Simulation summary

r2SCAN+rVV10 run on initially bare Ag(111), after adsorbing 27.8 O per nm², 0.86 nm² cell (remark: a rebuilt layer, which a real surface needn't reach; from a provisional projection; the slab may be too thin) finished: average ICOHP per intact Ag–Ag back bond before the surface is modified, for a lifted surface Ag that goes on to bind 2 added O = -0.61 eV, ⟨ICOHP⟩ of intact backbonds to Ag after modification (lifted surface Ag bound to 2 added O) = -0.28 eV